Computed values

Within r2SCAN+rVV10, P63/mmc Tm(0001) on 4H SiC(0001)A (remark: this method failed a lab check: work of separation) is found to have an interface separation energy of 4.92 J/m2.